At the PBE level, ordered TiTa0.5Nb0.5Ni2Al4 [Fmm2] shows a formation energy of -0.3 eV/atom.